Task: estimate the r²SCAN+D3(BJ) result for substitutional As on the S site (site 3 of 7) in trigonal TaMo₃S₇Se (space group P3m1) (1 in every 28 substituted).
Answer: substitution energy E_sub 2.5 eV

Task: estimate the r²SCAN+D3(BJ) result for substitutional Ge on the Ga site (site 5 of 6) in orthorhombic InGa₆P₂As₅ (space group Imm2) (1 in every 12 substituted).
Answer: substitution energy E_sub 1.7 eV

Task: estimate the TM result for substitutional Zn on the Cu site in orthorhombic TlCuHfSe₃ (space group Cmcm) (1 in every 6 substituted) (remark: doubtful: it includes the strain energy of another functional's geometry).
Answer: substitution energy E_sub 0.2 eV

Task: estimate the mBEEF result for substitutional Au on the Zn site (site 2 of 3) in monoclinic CaSc₂Zn₉ (space group C2/m) (1 in every 27 substituted) (remark: doubtful: it includes the strain energy of another functional's geometry).
Answer: substitution energy E_sub -0.7 eV